Simulation summary

PBEsol run on stannite Cu2HgSiTe4 (I-42m) finished: volumetric mass density = 6.531 g/cm^3, ⟨d_NN⟩ = 2.585 Å, cell length a = 6.115 Å, c-axis lattice parameter = 11.78 Å, Hg-site bond length averaged over the 4 nearest neighbours = 2.831 Å [expt.: density 6.5416 g/cm³ (tetragonal, calculated from X-ray cell), a = 6.092, c = 11.831 Å (stannite, 300 K)]
PBEsol run on Mg3ScGaO6 (R3m) finished: volumetric mass density = 3.721 g/cm^3, ⟨d_NN⟩ = 1.967 Å, cell length a = 3.290 Å, c-axis lattice parameter = 40.49 Å, Sc-site bond length averaged over the 6 nearest neighbours = 2.152 Å